Calculated properties

DFT (PBEsol) predicts that Ti on C's site in 3C-SiC (F-43m) (charge +1, 1 unpaired electron, Ti relaxed off the site, like an interstitial beside a vacancy) (remark: from a small supercell, whose images affect the defect strongly; sensitive to a small gap between the defect's levels) has a stretching force constant between Ti and C (the 3 nearest C among the neighbors of Ti and of its starting site) of 7.4 eV/Å², a stretching force constant between Ti and Si (the 3 nearest Si among the neighbors of Ti and of its starting site) of 13.8 eV/Å² and a stretching force constant between Ti and Si (the 4th nearest Si among the neighbors of Ti and of its starting site) of -0.7 eV/Å².